Calculated properties

formula	symmetry	functional	remark	total magnetic moment per atom [Bohr magnetons per atom]
alpha-quartz silica	-	DFT (r2SCAN)	-	0.00
MoSe2S2	R-3	DFT (r2SCAN)	-	0.00
PrAu2In	Fm-3m	DFT (r2SCAN)	4f moments left out	0.00
TlCdBO3	P2_13	hybrid DFT (HSE06)	-	0.00
magnesium diselenite (MgSe2O5)	Pbcn	hybrid DFT (HSE06)	-	0.00
BaGeP2S6	P21	r2SCAN+rVV10	-	0.00
K3Ti2O4F3	Fmm2	r2SCAN+rVV10	-	0.00
ordered Ba0.5Ca0.5TiO3	Amm2	DFT (r2SCAN)	-	0.00